Computed values

At the r2SCAN meta-GGA level, Zn/Ge co-substituted GaN in the layered hexagonal phase, kept flat, with cation-site fractions of 8.33% and 8.33%, respectively (stress-free, Ga<sub>40</sub>Zn<sub>4</sub>Ge<sub>4</sub>N<sub>48</sub> SQS supercell, one configuration) (remark: not checked against measurements) shows a lattice constant a of 3.304 Å and a lattice constant c of 4.736 Å.

At the HSE06 on r²SCAN geometries level, an added Ti atom in a-SiCN:H (H content 39 at.%) (charge state +1, averaged over cells) (remark: not checked against measurements; the glass is a bond-switching model; an electronic state is unsure; a lower path may be missing; a saddle is unconfirmed) shows a barrier to migrate 10 Å from its lowest site of 3.47 eV.